DFT results

Q: What does PBEsol give for single-layer CuInP₂S₆ with the CuInP₂S₆ structure (+1% biaxial strain, nonpolar reference structure in the polar cell) (remark: not checked against measurements)?
A: The energy relative to the polar form is 256.69 meV per 10-atom cell.